Computed values

- orthorhombic NiCoFe in Imm2, No. 44, (0 1 0) surface, 8.8 Å thick film: PBEsol density of states within about 0.2 eV of the Fermi level 1.167 states/eV per atom, spin polarisation near the Fermi level -68.61 %, largest spin moment on one atom 2.813 μB
- orthorhombic ordered Si₀.₇₅Ge₀.₂₅ in Imm2, No. 44, neutral native silicon interstitial (Siᵢ), 32-atom cell, Si-rich growth conditions: r2SCAN (remark: doubtful) formation energy 3.71 eV
- rhombohedral WSSe in R3m, No. 160, two-dimensional crystal, 2 monolayers: LDA cleavage energy 0.24 J/m2
- hexagonal ZnAl in P-6m2, No. 187, silver atom occupying an aluminum lattice site (AgAl), sublattice concentration 1/18: PBEsol substitution energy -0.04 eV
- rhombohedral LaAlO3 in R-3c, N substituting for O, 16.7% N: RPBE net spin moment of the cell 1 μB, largest spin moment on one atom 0.614 μB
- SnSiO4 in P21/c, (010) surface, 4.6 Å film: PBEsol electron affinity 5.95 eV
- monoclinic GeSi₂N₄ in P2₁/m, No. 11, (0 1 0) surface, 5.9 Å thick film: SevenNet-0 (machine-learned potential) surface energy 2.31 J/m2
- rhombohedral cobalt aluminide in R-3m, No. 166: PBE lattice constant a 2.714 Å, lattice constant c 11.63 Å, density 5.771 g/cm³, mean distance to the nearest neighbour 2.492 Å, shortest distance between two atoms 2.492 Å [measured: CoAl (B2, Pm-3m): density = 6.14 g/cm³ (from lattice parameters)]